Cl-passivated Si(110), reaction GeH2(g) + Cl* → GeH2Cl* (insertion in a surface bond) at a surface Si atom, surface supercell of 1.25 nm²
functional: ωB97M-V//r2SCAN+rVV10
remark: not checked against measurements; includes the strain of a crowded layer
adsorption energy before reaction (negative if bound): -0.41 eV
reaction energy (from the separated reactants to the product): -0.19 eV

aqueous complex formation ([Ni(H2O)6]^2+ + HPO4^2- = [Ni(HPO4)(H2O)5] + H2O), ligand, in any protonation state: phosphate
functional: LC-ωPBE-D3(BJ)/SMD//B3LYP-D4 with no outer waters
remark: the same calculation in ωB97M-V/SMD missed its lab check; the method's mean absolute error on like measurements is 8.8 log units
log10 of the binding constant at 25 °C: 14.4

bond scission of adsorbed BH3 that gives BH2* and H* on ruthenium (0001)
functional: rev-vdW-DF2
B-H distance in the transition state (breaking bond): 2.18 Å
magnitude of the transition state's imaginary frequency (rigid slab): 324 cm-1
net Bader charge on the adsorbate in the transition state: -0.25 e
zero-point correction to the forward barrier: -0.10 eV

neutral B atom interacting with a neutral Y atom in vacuum, most stable electronic state found
functional: scalar-relativistic r2SCAN
energy of the next electron configuration found above the lowest (0.45 Å apart): 0.97 eV
energy of the next electron configuration found above the lowest (1.5 Å apart): 0.73 eV
energy of the next electron configuration found above the lowest (1.6 Å apart): 0.46 eV
energy of the next electron configuration found above the lowest (2 Å apart): 0.43 eV

tetragonal tungsten disilicide (I4/mmm), free-standing (001) slab, 1.17 nm thick,, 9-atomic-layer slab, Si-terminated on both sides, unrelaxed spacing of 1.29 Å to the subsurface W layer
functional: PBEsol on rescaled r2SCAN geometries
density of states at the Fermi level: 0.482 states/(eV atom)

intermediate in the aqueous cleavage of the Si-F bond of Si(OH)3-F by H3PO4, 3 further explicit waters, etchant at 1 mol/L, associative path; at this point: adduct
functional: ωB97M-V/SMD//B3LYP-D4
Si-F Wiberg bond order (bond to the leaving group): 0.50
intrinsic atomic orbital charge on the central Si: 1.93 e
intrinsic atomic orbital charge on the leaving F: -0.65 e

elementary step CH2OH* → CHOH* + H* on the Si-terminated (011) surface of MnP-type RhSi (axes b < a < c)
functional: RPBE//rev-vdW-DF2
activation barrier from the adsorbed reactant: 1.04 eV

gaseous InBr2(CO), name: dibromo(carbonyl)indium
functional: ωB97M-V//ωB97X-D3(BJ)
remark: not checked against measurements
adiabatic ionization energy: 7.44 eV